Computed values

a-In–Ga–Zn–O with cation ratio In:Ga:Zn = 5:1:6, In atom (neighbours O at 2.08, 2.08, 2.11, 2.12 and 2.25 Å; nearest metal Zn at 3.07 Å; 2.55 Å from the defect) at interstitial H (charge +1; as a hydroxyl; nearest metals In at 2.5 Å, In at 2.6 Å, In at 2.7 Å, Ga at 2.7 Å and Zn at 3.0 Å) by r2SCAN (remark: not checked against measurements; a learned potential made the glass; without the cell's charged background, about 0.2 eV higher per unit of positive charge; with the core hole its sign may differ) -> initial-state In 1s binding-energy shift (relative to its element's mean in the defect-free film) 0.28 eV, initial-state In 1s binding-energy shift (relative to the same atom without the defect) 0.30 eV